DFT results

Task: estimate the AM05 result for a neutral vacancy on the Te sublattice (site 1 of 2) in orthorhombic ordered CdS₀.₄Te₀.₆ (space group Imm2) (30-atom cell).
Answer: calculated widest gap near the Fermi level 0.908 eV and calculated gap between filled and empty levels 0.908 eV

Task: estimate the GW (G0W0@r2SCAN) result for a neutral P-on-As antisite in tetragonal As2 Ga5 P1 Sb2 (space group I-4m2) (30-atom cell).
Answer: calculated widest gap near the Fermi level 0.943 eV and calculated gap between filled and empty levels 0.943 eV

Q: What does GGA-PBEsol give for substitutional Sn on the Si site (site 1 of 3) in breyite (CaSiO₃) (1 in 6)?
A: The calculated widest gap near the Fermi level is 3.456 eV and the calculated gap between filled and empty levels is 3.456 eV.

Task: estimate the optPBE-vdW result for a neutral vacancy on the Al sublattice (site 3 of 3) in monoclinic Al3 In4 P5 Sb2 (space group Cm) (42-atom cell) (remark: doubtful).
Answer: calculated widest gap near the Fermi level 0.244 eV

Q: What does HSE06 give for ScIn2GaO6 (space group Cm)?
A: The calculated widest gap near the Fermi level is 3.705 eV and the calculated gap between filled and empty levels is 3.705 eV.

Q: What does HSE06 give for substitutional As on the Si site in orthorhombic Cu₂ZnSiS₄ (1 in 4)?
A: The calculated widest gap near the Fermi level is 1.092 eV, the calculated gap between filled and empty levels is 0.667 eV, the net spin moment of the cell is 1 μB and the largest spin moment on one atom is 0.142 μB.
When undoped Cu2ZnSiS4 (orthorhombic wurtz-stannite, Pmn21) is measured, the optical gap is 3.25 eV (optical band edge).

Q: What does GW (G0W0@HSE06) give for monoclinic Pt1 S1 Se3 Zr1 (space group Pm)?
A: The calculated widest gap near the Fermi level is 1.073 eV and the calculated gap between filled and empty levels is 1.073 eV.

Q: What does HSE06 give for a neutral Se-on-Pb antisite (site 2 of 5) in monoclinic Pb5 S1 Se7 Sn3 (space group Pm) (32-atom cell)?
A: The calculated widest gap near the Fermi level is 0.643 eV and the calculated gap between filled and empty levels is 0.643 eV.